ErFe4Ge2 in P42/mnm, no spin
functional: r²SCAN
remark: 4f levels left out
calculated Eg: 0.0 eV

Fe7OsPt8 in I4/mmm
functional: r²SCAN
calculated Eg: 0.0 eV

Cu3Si in Pm-3m, no spin
functional: r²SCAN
calculated Eg: 0.0 eV

Ba4TiIr2O12 in R-3m
functional: HSE06
calculated Eg: 1.8 eV

Sr3LaScN4 in P-1
functional: r²SCAN
calculated Eg: 1.1 eV

YCu3O6 in C2/m
functional: HSE06
calculated Eg: 2.5 eV

MoMnCo2 in Cmcm
functional: r²SCAN
calculated Eg: 0.0 eV

Al(AsF6)F2 in C2/m
functional: HSE06
calculated Eg: 7.5 eV

Hf2C in P4_2/mnm
functional: r²SCAN
calculated Eg: 0.0 eV

K2Ag4Te3 in C2/m
functional: r²SCAN+rVV10
calculated Eg: 0.4 eV

Gd3In5O12 in P-3m1
functional: r²SCAN
calculated Eg: 1.5 eV

LiFeGa4O8 in P2/m
functional: r²SCAN+U
calculated Eg: 1.9 eV